Calculated properties

| crystal | space group | case | theory | remark | substitution energy E<sub>sub</sub> [eV] |
|---|---|---|---|---|---|
| calcium magnesium oxide Ca<sub>2</sub>MgO<sub>3</sub> | Immm, No. 71 | S<sub>O</sub> (site 2 of 2), on 1 of 15 sublattice sites | HSE06 | - | 2.95 |
| intermetallic Mg<sub>2</sub>AuAg | P4/mmm, No. 123 | Cd<sub>Mg</sub>, on 1 of 16 sublattice sites | r2SCAN+SOC | - | 0.51 |
| beta′-Cu<sub>4</sub>Ti | - | Mo<sub>Ti</sub>, on 1 of 6 sublattice sites | r²SCAN | - | 2.14 |
| Ba3Pt4Sn4 | I-42m | Sr substituting for Ba, 1 in 9 | r²SCAN | - | 0.00 |
| RuIr2Si2 | P-3m1 | Au substituting for Ir, 1 in 12 | optB88-vdW | doubtful: it includes the strain energy of another functional's geometry | 0.70 |
| intermetallic TiNiAg | I4mm, No. 107 | Zn<sub>Ni</sub>, on 1 of 9 sublattice sites | r²SCAN | - | 0.44 |
| BaCdOSe | P6<sub>3</sub>mc, No. 186 | Cu<sub>Cd</sub>, on 1 of 8 sublattice sites | PBEsol | - | 1.55 |
| magnesium lanthanum iridium germanide MgLaIr<sub>2</sub>Ge<sub>2</sub> | P-3m1, No. 164 | Ba<sub>La</sub>, on 1 of 6 sublattice sites | HSE06 | doubtful | 1.48 |
| cesium lithium manganese telluride CsLiMnTe<sub>2</sub> | I-4m2, No. 119 | Cu<sub>Mn</sub>, on 1 of 5 sublattice sites | PBEsol | not the ground state | 0.07 |
| intermetallic Y<sub>3</sub>PtIn<sub>5</sub> | P31m, No. 157 | Ge<sub>In</sub> (9-fold site), on 1 of 15 sublattice sites | r²SCAN | - | -0.28 |
| intermetallic Sr<sub>3</sub>Au<sub>9</sub>Ag<sub>2</sub> | C2/m, No. 12 | Ni<sub>Au</sub> (8-fold site), on 1 of 18 sublattice sites | WC | doubtful: it includes the strain energy of another functional's geometry | 0.80 |
| Cr3Ir | Pm-3n | Pt substituting for Ir, 1 in 8 | r2SCAN+SOC | - | 0.28 |
| intermetallic MgYAu<sub>2</sub> | Fm-3m, No. 225 | In<sub>Au</sub>, on 1 of 16 sublattice sites | HSE06 | - | 0.67 |
| chalcopyrite CuGaS<sub>2</sub> | - | Pt<sub>Ga</sub>, on 1 of 8 sublattice sites | r2SCAN+rVV10 | doubtful: it includes the strain energy of another functional's geometry | 2.71 |
| MgCu2Zn10 | P-1 | Au substituting for Cu (site 2 of 2), 1 in 4 | MACE-MPA-0 (machine-learned potential) | doubtful | -0.13 |
| Mg2AgGeTe4 | I-42m | Sb substituting for Ge, 1 in 5 | PET-OMAD-S (machine-learned potential) | - | 0.26 |
| InNTi<sub>2</sub> MAX phase | - | Sn<sub>Ti</sub>, on 1 of 16 sublattice sites | r²SCAN | - | 4.56 |
| intermetallic AgCu<sub>4</sub>Sn | F-43m, No. 216 | Pb<sub>Sn</sub>, on 1 of 4 sublattice sites | PBEsol | - | 0.64 |
| Ta2AuAl | Immm | Pt substituting for Au, 1 in 9 | optPBE-vdW | doubtful: it includes the strain energy of another functional's geometry | -1.02 |
| calcium zinc aluminum germanide Ca<sub>3</sub>ZnAl<sub>3</sub>Ge<sub>2</sub> | P31m, No. 157 | As<sub>Ge</sub>, on 1 of 6 sublattice sites | PBEsol | - | -0.60 |
| cesium rubidium cadmium phosphide CsRbCd<sub>2</sub>P<sub>2</sub> | P-3m1, No. 164 | C<sub>P</sub>, on 1 of 8 sublattice sites | r2SCAN+rVV10 | - | 4.72 |
| intermetallic Mg<sub>3</sub>RuZn<sub>8</sub> | P3m1, No. 156 | Sn<sub>Mg</sub> (next to 1 Mg, 3 Ru and 12 Zn), on 1 of 9 sublattice sites | AM05 | doubtful: it includes the strain energy of another functional's geometry | 0.87 |
| lead tin sulfide PbSn<sub>3</sub>S<sub>4</sub> | Pm, No. 6 | Cl<sub>S</sub> (site 3 of 4), on 1 of 16 sublattice sites | HSE06 | doubtful: it includes the strain energy of another functional's geometry | 0.28 |
| luzonite AsCu<sub>3</sub>S<sub>4</sub> | - | Si<sub>As</sub>, on 1 of 4 sublattice sites | HSE06 | doubtful: it includes the strain energy of another functional's geometry | -1.64 |